Simulation summary

wurtzite GaN, Ca incorporated on the Ga sublattice paired with Sc incorporated on the Ga sublattice, charge 0, spin 1/2, about C1 symmetry, nucleus: Ga with 4 N at 1.93 to 1.95 Å, 3.36 Å from the atom with the most spin | r2SCAN on HSE06 geometries (remark: the isotropic part lacks core polarization; in a test radical the isotropic part was over 25% off the all-electron value) | ⁶⁹Ga isotropic hyperfine coupling -15.5 MHz | ⁶⁹Ga anisotropic hyperfine parameter b (A∥ = a + 2b) 0.56 MHz